First-principles data

Compound, Symmetry, experiment, Method, Remark, Result
MgHfAu2, Fm-3m, -, LDA, -, volume 17.5 Å³ per atom
Ir2CuZn, P4mm, -, MACE-MPA-0 (machine-learned potential), -, elastic constant C44 107.3 GPa; Poisson's ratio (Hill average) 0.303; longitudinal speed of sound in a polycrystal 4.674 km/s; transverse speed of sound in a polycrystal 2.485 km/s; elastic Debye temperature 345.5 K
cadmium germanium phosphide chalcopyrite, -, "Debye temperature 340 K (chalcopyrite, calorimetric, 0 K value, low-temperature specific heat)", PBEsol, -, elastic constant C33 98.97 GPa; elastic constant C44 49.51 GPa; Poisson's ratio (Hill average) 0.285; longitudinal speed of sound in a polycrystal 5.151 km/s; transverse speed of sound in a polycrystal 2.827 km/s; elastic Debye temperature 334.0 K
RhCdIn, "Imma, no. 74", -, r2SCAN, doubtful: the reference from which the result counts may be unsound, energy of mixing from RhIn2 and RhCd2 in the I4/mcm structure -59.59 meV/atom